Computed values

BaZrO3 in I4/mcm, N on O's site, site 4a at 0 0 0.25, in the growth that favours it most by r2SCAN with HSE06 band edges => formation energy for E_F in the middle of the band gap 1.43 eV
Bi4V2O11 in P-1, N on O's site, site 1a at 0 0 0 by r2SCAN with HSE06 band edges => (+3/+2) CTL above the VBM 0.24 eV, (+3/+2) CTL below the CBM 3.06 eV
(01-12)-oriented Ba3Ru2IrO9 surface in R-3m, No. 166, top layer half a plane of O, then BaO by r2SCAN meta-GGA => surface energy σ 1.0 J/m²
YSc5N6 in C2/m, (131) surface, ending in YSc5N6 over YSc5N6, from the bulk band edges by r2SCAN meta-GGA => EA 3.2 eV